Calculated properties

## 2×1-reconstructed Si(100) slab with both atoms of every dimer singly H-terminated, Si atom (in Cl5Si2; bonded to 3 Cl and Si) of the adsorbed product of the step Si-H* + Si2Cl6 → Si-Si(SiCl3)Cl2* + HCl (SiCl3 = trichlorosilyl), at a coverage of 0.85/nm²
PBEsol ΔSCF on r2SCAN+rVV10 geometries results
remark: its lab check passed, but had no case like this; the product may have lower forms
Si 2p3/2 binding energy (referenced to the vacuum level of the adsorbate-free surface, calibrated to one measured line): 107.27 eV
Si 2p3/2 CLS relative to the substrate component: 3.28 eV

## dried amorphous SiO2, with strained, exposed Si and 1.4 free OH per nm², Si atom (bonded to 2 N and 2 C) of intact adsorbed SiMe2(NMe2)2, coverage 0.69 per nm²
HSE06 ΔSCF on r2SCAN+rVV10 geometries results
remark: its lab check passed, but had no case like this; one small patch, and a learned potential made the glass; the surface is metastable, as it has a lower form
Si 2p3/2 binding energy (referenced to the vacuum level of the adsorbate-free surface, calibrated to one measured line): 107.49 eV
Si 2p3/2 CLS relative to the substrate component: -1.36 eV